DFT results

With HSE06 (relaxed in HSE06), we obtain for interstitial hydrogen in low-density amorphous InGaZnO4 (5.24 g/cm³) (site-averaged) (remark: a learned potential made the glass; not checked against measurements; the RPA puts such levels lower in energy) a (+1/-1) transition level below the conduction band minimum (only hydride configurations counted for charge -1) of -0.71 eV.
Calculations on an interstitial O2 molecule in amorphous Ga-Zn oxide (Ga:Zn = 1:1) (at a site beside a void where it rests at charge 0 as a triplet O2 molecule, with O bonded to no metal, and O bonded to no metal) with DFT-HSE06 (remark: a learned potential made the glass; not checked against measurements, and a related check on crystals missed; one site in one model) yield a (0/1-) level's depth below the conduction band minimum of 0.69 eV.
With DFT-HSE06, we obtain for N on O's site in amorphous Ga2O3 (at an O site originally bonded to Ga at 1.81 Å, Ga at 1.87 Å, Ga at 1.92 Å) (remark: a learned potential made the glass; not checked against measurements, and a related check on crystals missed; a single hole may be bound too weakly; one site in one model) a (1+/0) level's depth below the conduction band minimum of 1.66 eV, a (0/1-) level's depth below the conduction band minimum of 1.76 eV, a (1+/0) level relative to the valence band maximum of 1.92 eV and a (0/1-) level relative to the valence band maximum of 1.81 eV.